Computed values

Formula  Case  Method  Remark  Areal density of O(film)–Pt(electrode) contacts [per nm²]  Shortest O(film)–Pt(electrode) distance [Å]  ⟨d⟩ of O(film)–Pt(electrode) contacts [Å]  Areal density of Ti(film)–Pt(electrode) contacts [per nm²]  Shortest Ti(film)–Pt(electrode) distance [Å]  ⟨d⟩ of Ti(film)–Pt(electrode) contacts [Å]
tetragonal (P4mm) BaTiO3(001) sandwiched between short-circuited Pt(001) electrodes  17 cation planes thick, ending in TiO2, fcc Pt strained to fit the film, abrupt single-domain model, with Nb in place of all the outermost cations at its top interface, polarized toward the top interface, at the interface that the polarization points away from  r2SCAN+rVV10  not checked against measurements  12.7  2.10  2.11  25.4  2.93  2.94
a shorted capacitor of tetragonal (P4mm) PbTiO3 (001) on SrO-ended SrRuO3(001) and under Pt(001)  17 cation planes thick, ending in TiO2, cubic perovskite SrRuO3 and fcc Pt strained to fit the film, abrupt single-domain model, polarized away from the top interface, at the interface that the polarization points away from  r2SCAN+rVV10  not checked against measurements  13.3  2.09  2.09  26.6  3.02  3.02